Calculated properties

formula & space group & system & method & result \\
\hline
CaCr2Bi2 & P21/m & - & r²SCAN & mass per unit volume 7.80 g/cc; ΔE vs. competing phases 83 meV per atom; E$_{coh}$ per atom 3.02 eV per atom; total density of states (TDOS) at E$_F$ 0.21 per eV per atom \\
LuFe$_4$P$_2$ & #136 & (211) surface plane & r²SCAN & surface energy per unit area 1.66 J/m² \\
Ti$_2$SnO$_5$ & #14 & - & r2SCAN+rVV10 & mean atomic volume 12.2 Å3/atom \\
Cs$_4$VS$_5$ & #12 & - & r²SCAN & heat of formation -1.35 eV per atom \\
SiB5C & Cm & - & diffusion Monte Carlo on cohesion (with LDA's fixed nodes, against r2SCAN) & change in cohesive energy on going from DFT to diffusion QMC -0.15 eV per atom \\
Sc$_2$SeS$_2$ & #70 & - & r2SCAN+rVV10 & mass per unit volume 3.52 g/cc; ΔE vs. competing phases 1 meV per atom; E$_{coh}$ per atom 5.59 eV per atom \\
atokite (Pd$_3$Sn) & - & - & r²SCAN & modulus of rigidity (G) 62 GPa; modulus of elasticity in tension 165 GPa \\
CoPd$_5$Ge$_3$ & #38 & - & r²SCAN & heat of formation -0.38 eV per atom \\
Zn$_2$MnSnO$_6$ & #7 & - & r2SCAN+U+rVV10 & mean atomic volume 10.8 Å3/atom \\
Ga2SiTe5 & Imm2 & - & r2SCAN+rVV10 & net magnetization 0.00 μB/atom \\
Fe$_2$SBr$_2$ & #7 & - & r2SCAN+rVV10 & mean atomic volume 22.4 Å3/atom \\
Sr$_3$YScAs$_4$ & #62 & - & r²SCAN & heat of formation -1.47 eV per atom \\